Simulation summary

Task: estimate the DFT-LDA result for LaAl₃ [Pmmn].
Answer: mean atomic volume 21.1 Å³ per atom